h-BN [#194], C substitutional on N, at the measured lattice, charge +1, atom: N with 3 B at 1.43 to 1.46 Å, 2.5 Å from the defect
functional: r²SCAN ΔSCF
remark: such values missed their lab check
initial-state N 1s binding-energy shift with respect to the pristine crystal: 0.96 eV